Simulation summary

Within r2SCAN+SOC, Ge substituting for Sb in YScSb2 in R-3m (1 in 14) is found to have an average DOS within approximately ±0.4 eV of the Fermi level of 0.173 states/eV per atom.